α-cristobalite SiO2(101) surface with 2.4 OSi(CH3)3 and 2.4 OH groups per nm², C atom (in a molecule with no bond to the surface; bonded to 3 H and C) of intact adsorbed acetic acid, coverage 0.61 per nm² | HSE06 ΔSCF on r2SCAN+rVV10 geometries (remark: its lab check passed, but had no case like this; one of several forms of this termination; at best metastable, as a reacted form is lower) | E_B(C 1s) (adsorbate-free surface E_vac = 0, calibrated to one experimental line): 290.63 eV